DFT results

reaction HCl* + O* → OH* + Cl* on Si-terminated C49-TiSi2(021) (axes a < c < b) / RPBE//rev-vdW-DF2 (remark: not checked against measurements) / reaction energy with each species adsorbed separately: -1.04 eV
a shorted capacitor of polar (Pca21) Hf0.5Zr0.5O2 (001) between Mo-ended MoN(0001) electrodes, 8 cation planes thick, ordered alloy, NiAs-type MoN strained to fit the film, abrupt single-domain model, polarization counted from cubic fluorite / LDA on r2SCAN+rVV10 geometries (remark: not checked against measurements; the electrode is strained by up to 8.1%) / out-of-plane internal field E$_{int}$ in the film (positive if parallel to the polarization): 4.0 MV/cm
amorphous multicomponent oxide with In, Ga and Zn cations in a mole ratio of 10:1:1, O atom (bonded to 3 In and 1 Ga; 2.61 Å from the defect) at an O vacancy (charge +2; the missing O was bonded to 3 In; nearest metals In at 1.9 Å, In at 2.2 Å, In at 2.6 Å, In at 3.5 Å and In at 3.7 Å) / r2SCAN meta-GGA (remark: such values missed their lab check; a learned potential made the glass; the structure isn't a minimum in HSE06; includes a lasting rearrangement of the glass) / nuclear quadrupole coupling constant C_Q of ¹⁷O: 2.66 MHz / η$_{Q}$: 0.67
Hf-doped zinc-blende Al$_{0.67}$Sc$_{0.33}$N (18.8% of cation sites) with 6.25% compensating cation vacancies, stress-free, one quasi-random Al20Sc16Hf9N48 cell / r2SCAN+rVV10 / V/N$_{cation}$: 25.24 Å^3